Calculated properties

L21 MnNi₂Sn
functional: r²SCAN+rVV10
N(E) within ~0.2 eV of E_F: 0.519 states/eV per atom
Fermi velocity averaged over the Fermi surface: 5.683 10⁵ m/s
spin polarization around the Fermi energy: -25.07 %
maximum site-projected spin moment: 3.823 μB

NbPtSi (F-43m), under 16 GPa
functional: DFT-PBE
N(E) within ~0.2 eV of E_F: 1.242 states/eV per atom
Fermi velocity averaged over the Fermi surface: 2.465 10⁵ m/s

NbZrTi2Si4 (Pmmm), +1.6% uniaxial strain along [001]
functional: DFT-PBEsol
N(E) within ~0.2 eV of E_F: 0.524 states/eV per atom
elastic strain energy: 1.598 meV/atom
uniaxial tensile stress (negative in compression): 2.322 GPa

FeVS2Se2 (P-6m2)
functional: PBE+D3(BJ)
N(E) within ~0.2 eV of E_F: 0.508 states/eV per atom
spin polarization around the Fermi energy: -34.37 %
maximum site-projected spin moment: 1.357 μB

SbVSe₄ (P-6m2), +2% biaxial strain in (0001), no Poisson relaxation
functional: PBE+D3(BJ)
N(E) within ~0.2 eV of E_F: 0.445 states/eV per atom
spin polarization around the Fermi energy: -1.82 %
maximum site-projected spin moment: 1.064 μB
elastic strain energy: 7.054 meV/atom
mean in-plane stress (negative in compression): 2.429 GPa

Pb₅C₃Ge₂ (P3m1)
functional: DFT (LDA)
N(E) within ~0.2 eV of E_F: 0.285 states/eV per atom

TaNb₄N₅ (Cm), +1.5% (001) biaxial strain
functional: DFT-r2SCAN
N(E) within ~0.2 eV of E_F: 0.063 states/eV per atom
elastic strain energy: 10.53 meV/atom
mean in-plane stress (negative in compression): 10.26 GPa

TiVSiGe (Pmm2)
functional: BLYP
N(E) within ~0.2 eV of E_F: 0.747 states/eV per atom

B2 CuZr, -0.5% [110] uniaxial strain
functional: DFT-r2SCAN
N(E) within ~0.2 eV of E_F: 1.384 states/eV per atom
Fermi velocity averaged over the Fermi surface: 2.918 10⁵ m/s
elastic strain energy: 0.178 meV/atom
uniaxial tensile stress (negative in compression): -0.266 GPa

monoclinic TiO (C2/m), -3% biaxial strain in the (001) plane
functional: TPSS
remark: doubtful: the average over energy may be far from the value at the Fermi level itself, and can even change the other way
N(E) within ~0.2 eV of E_F: 0.351 states/eV per atom

Pt₂CuAl₅ (Pm), using the Ni₂CuAl₅ cell parameters
functional: DFT-PBE
N(E) within ~0.2 eV of E_F: 0.303 states/eV per atom

Ti (P6/mmm)
functional: rev-vdW-DF2
remark: doubtful: the average over energy may be far from the value at the Fermi level itself, and can even change the other way
N(E) within ~0.2 eV of E_F: 0.994 states/eV per atom

LiPdGa₂ (Fm-3m), +2.4% biaxial strain in (001), no Poisson relaxation
functional: AM05
N(E) within ~0.2 eV of E_F: 0.265 states/eV per atom
Fermi velocity averaged over the Fermi surface: 10.13 10⁵ m/s
elastic strain energy: 9.493 meV/atom
mean in-plane stress (negative in compression): 4.031 GPa

Sr₂RuSnO₆ (I4/m), +1.6% [001] uniaxial strain
functional: DFT-PBEsol
N(E) within ~0.2 eV of E_F: 0.510 states/eV per atom
spin polarization around the Fermi energy: -99.61 %
maximum site-projected spin moment: 1.379 μB
elastic strain energy: 2.221 meV/atom
uniaxial tensile stress (negative in compression): 3.521 GPa

MoNiSi (F-43m), on the lattice of TaNiSi
functional: revPBE
N(E) within ~0.2 eV of E_F: 0.744 states/eV per atom
Fermi velocity averaged over the Fermi surface: 1.765 10⁵ m/s
spin polarization around the Fermi energy: 30.90 %
maximum site-projected spin moment: 1.220 μB

Sn₂Si (Imma), +1% [010] uniaxial strain
functional: SCAN
N(E) within ~0.2 eV of E_F: 0.069 states/eV per atom